Within transition-state theory on optB88-vdW//r2SCAN+rVV10 (no better than guessing on published processes), the initial uptake of HfCl4 after the inhibitor 3-hexyne (100 Pa; a layer with a one-molecule gap in each cell wherever it stays) on bare Mo(110) versus amorphous SiO2 with 4.1 OH per nm² (precursor at 10 Pa) (remark: r2SCAN+rVV10 missed its lab check on sticking probabilities; first steps on ideal surfaces, not a film's selectivity; one patch of a glass that a learned potential made; the slab has a lower form; this approach missed its lab check on selectivity; uptake on Mo(110) is rough) is found to have a decadic logarithm of the uptake rate ratio r(Mo(110))/r(SiO2) at 150 °C of -2.7 and a decadic logarithm of the uptake rate ratio r(Mo(110))/r(SiO2) at 250 °C of -2.9.